At the RPBE ΔSCF on r2SCAN+rVV10 geometries level, a surface Ni atom (bonded to 4 Si, and to N of the adsorbate; 0.3 Å above the adsorbate-free surface's top heavy atom) beside reacted Ta(NMe2)5 (split into C8H24N4Ta (on Ni and Si) and C2H6N (on Ni and Si)) on clean NiSi(010) (Pnma setting, b the shortest axis) (0.44 nm⁻² coverage) (remark: its lab check passed, but had no case like this; the thin slab distorts; the surface is metastable, as it has a lower form; its calibration, in a metal, may not carry over; other products may be lower) shows a Ni 2p3/2 BE (vs. EF, one-point calibration to experiment) of 852.79 eV.